First-principles data

formula  space group  case  theory  remark  local spin population from Voronoi analysis [electrons]
Si  -  Si–Ge defect pair (Si_i–Ge_Si), charge -1, spin 1/2, about Cs symmetry, nucleus: Si with 4 Si at 2.34 to 2.36 Å, 5.05 Å from the atom with the most spin, mean of 2 alike  r2SCAN on HSE06 geometries  probably depends on the cell's size; sensitive to the k-mesh  0.010
4H-SiC  P63mc  Ni on Si's site, 4H polytype, charge -2, spin 1, on the hexagonal site of Si, about C3v symmetry, nucleus: Si with 4 C at 1.83 to 1.91 Å, 3.06 Å from the atom with the most spin, mean of 6 alike  DD-PBE0 on HSE06 geometries  -  0.014